DFT results

compound	case	theory	result
solid Al2(OSiMe3)2Cl4	molecular crystal, space group P21/c, Z = 2 in the primitive cell	rev-vdW-DF2	mean distance between bonded aluminum and chlorine atoms 2.116 Å; mean distance between bonded aluminum and oxygen atoms 1.821 Å; mean bridged Al-Al distance 2.687 Å; smallest intermolecular Cl–H separation 2.80 Å; smallest intermolecular Cl–C separation 3.66 Å; closest approach of hydrogen atoms in different molecules 2.54 Å
solid Al(iPr-guan)2Cl	molecular crystal, space group P21/c, Z = 4 in the primitive cell	rev-vdW-DF2	mean distance between bonded aluminum and chlorine atoms 2.228 Å; mean distance between bonded aluminum and nitrogen atoms 1.969 Å; smallest intermolecular Cl–H separation 2.57 Å; closest approach of hydrogen atoms in different molecules 2.16 Å; smallest intermolecular C–H separation 2.80 Å; smallest intermolecular Al–C separation 4.33 Å
solid Al(NMe3)2Cl2H	molecular crystal, orthorhombic, sp. gr. Pnma, 4 f.u. per unit cell	rev-vdW-DF2	mean distance between bonded aluminum and chlorine atoms 2.215 Å; mean distance between bonded aluminum and nitrogen atoms 2.160 Å; smallest intermolecular Cl–H separation 2.83 Å; closest approach of hydrogen atoms in different molecules 2.31 Å; smallest intermolecular Cl–C separation 3.58 Å; smallest intermolecular Al–C separation 4.34 Å
solid Al(PEt3)Cl3	molecular crystal, P21/c symmetry, primitive-cell Z = 4, hypothetical structure with the Ga analogue as template	rev-vdW-DF2	mean distance between bonded aluminum and chlorine atoms 2.151 Å; mean distance between bonded aluminum and phosphorus atoms 2.399 Å; smallest intermolecular Cl–H separation 2.69 Å; smallest intermolecular C–H separation 2.85 Å; closest approach of carbon atoms in different molecules 3.43 Å; smallest intermolecular Al–C separation 4.26 Å